Y<sub>3</sub>Al<sub>2</sub>Sn<sub>2</sub> (space group Immm, orthorhombic) | r2SCAN+rVV10, with independent particles | film's extinction coefficient k at 248 nm 2.55 | film's refractive index n at 248 nm 1.83
CuMnVO4 (space group Cmcm) | r2SCAN+U with the gap of HSE06, with independent particles | film's extinction coefficient k at 248 nm 1.05 | film's refractive index n at 248 nm 2.33
GeSb<sub>3</sub>Se<sub>6</sub> (space group R3, rhombohedral) | r2SCAN, with independent particles | film's extinction coefficient k at 248 nm 2.37 | film's refractive index n at 248 nm 1.40
FeSbO4 (space group Cmmm) | r2SCAN+U with the gap of HSE06, with independent particles | film's extinction coefficient k at 248 nm 0.88 | film's refractive index n at 248 nm 2.38
LaTl<sub>2</sub>Bi<sub>2</sub> (space group Cmcm, orthorhombic) | r2SCAN+rVV10, with independent particles | film's extinction coefficient k at 248 nm 2.54 | film's refractive index n at 248 nm 1.26
orthorhombic chromium vanadate | r2SCAN+U with the gap of HSE06, with independent particles | film's extinction coefficient k at 248 nm 0.50 | film's refractive index n at 248 nm 2.70
TiVO4 (space group Amm2) | r2SCAN+U with the gap of HSE06, with independent particles | film's extinction coefficient k at 248 nm 1.15 | film's refractive index n at 248 nm 3.16
Ti<sub>3</sub>Sn<sub>7</sub>O<sub>20</sub> (space group Cmmm, orthorhombic) | r2SCAN with the gap of HSE06, with independent particles | film's extinction coefficient k at 248 nm 0.17 | film's refractive index n at 248 nm 2.84
Ag<sub>3</sub>GeTe<sub>4</sub> (space group Pm-3m, cubic) | r2SCAN+rVV10, with independent particles | film's extinction coefficient k at 248 nm 2.18 | film's refractive index n at 248 nm 1.33
NaLi2Pb3 (space group P6/mmm) | r2SCAN, with independent particles | film's extinction coefficient k at 248 nm 2.11 | film's refractive index n at 248 nm 1.04
As<sub>5</sub>Se<sub>8</sub> (space group F-43m, cubic) | r2SCAN+rVV10, with independent particles | film's extinction coefficient k at 248 nm 2.56 | film's refractive index n at 248 nm 1.90
Fe<sub>5</sub>GeB<sub>2</sub> (space group I4/mcm, tetragonal) | r2SCAN, with independent particles | film's extinction coefficient k at 248 nm 1.94 | film's refractive index n at 248 nm 2.20
Co5Si2B (space group I4/mcm) | r2SCAN, with independent particles | film's extinction coefficient k at 248 nm 1.78 | film's refractive index n at 248 nm 2.50
YNiZn (space group P-62m, hexagonal) | r2SCAN, with independent particles | film's extinction coefficient k at 248 nm 2.03 | film's refractive index n at 248 nm 1.37
VIr<sub>2</sub> (space group I4<sub>1</sub>/amd, tetragonal) | r2SCAN, with independent particles | film's extinction coefficient k at 248 nm 3.29 | film's refractive index n at 248 nm 1.51
MgAu4In (space group Cmmm) | r2SCAN, with independent particles | film's extinction coefficient k at 248 nm 1.83 | film's refractive index n at 248 nm 1.19
Pb<sub>2</sub>TeS (space group R-3m, rhombohedral) | r2SCAN with the gap of HSE06, with independent particles | film's extinction coefficient k at 248 nm 2.40 | film's refractive index n at 248 nm 0.97
NiWO4 (space group P2/c) | r2SCAN+U with the gap of HSE06, with independent particles | film's extinction coefficient k at 248 nm 0.82 | film's refractive index n at 248 nm 3.13
ScZrCoSi2 (space group C2/m) | r2SCAN, with independent particles | film's extinction coefficient k at 248 nm 2.05 | film's refractive index n at 248 nm 2.29
MnFe<sub>3</sub>O<sub>5</sub> (space group Cmcm, orthorhombic) | r2SCAN+U with the gap of HSE06, with independent particles | film's extinction coefficient k at 248 nm 1.06 | film's refractive index n at 248 nm 2.14
SFMO (Sr₂FeMoO₆) (space group #87) | r2SCAN+U, with independent particles | film's extinction coefficient k at 248 nm 1.03 | film's refractive index n at 248 nm 2.12
ScZrRu<sub>2</sub> (space group Fm-3m, cubic) | r2SCAN, with independent particles | film's extinction coefficient k at 248 nm 3.11 | film's refractive index n at 248 nm 2.07
Ni<sub>2</sub>TaGa (space group Fm-3m, cubic) | r2SCAN, with independent particles | film's extinction coefficient k at 248 nm 3.12 | film's refractive index n at 248 nm 2.06
Hf<sub>4</sub>NiIr (space group F-43m, cubic) | r2SCAN, with independent particles | film's extinction coefficient k at 248 nm 2.22 | film's refractive index n at 248 nm 2.21
Sr3FeWO7 (space group I4mm) | r2SCAN+U with the gap of HSE06, with independent particles | film's extinction coefficient k at 248 nm 0.99 | film's refractive index n at 248 nm 2.29
V<sub>7</sub>(PO<sub>4</sub>)<sub>6</sub> (space group P-1, triclinic) | r2SCAN, with independent particles | film's extinction coefficient k at 248 nm 0.17 | film's refractive index n at 248 nm 2.01
Gd<sub>2</sub>O<sub>2</sub>Te (gadolinium oxytelluride) (space group I4/mmm, tetragonal) | r2SCAN with the gap of HSE06, with independent particles | film's extinction coefficient k at 248 nm 1.36 | film's refractive index n at 248 nm 2.88
Sn4SbTe7 (space group P-3m1) | r2SCAN+rVV10, with independent particles | film's extinction coefficient k at 248 nm 2.17 | film's refractive index n at 248 nm 1.03
Bi<sub>6</sub>VO<sub>12</sub> (space group R-3, rhombohedral) | r2SCAN, with independent particles | film's extinction coefficient k at 248 nm 1.26 | film's refractive index n at 248 nm 2.59
Sr2PdSi3 (space group P6/mmm) | r2SCAN, with independent particles | film's extinction coefficient k at 248 nm 1.86 | film's refractive index n at 248 nm 1.63
L21 Ru<sub>2</sub>FeSn | r2SCAN, with independent particles | film's extinction coefficient k at 248 nm 1.95 | film's refractive index n at 248 nm 1.71
SrHgPb (space group P6<sub>3</sub>mc, hexagonal) | r2SCAN+rVV10, with independent particles | film's extinction coefficient k at 248 nm 2.18 | film's refractive index n at 248 nm 1.11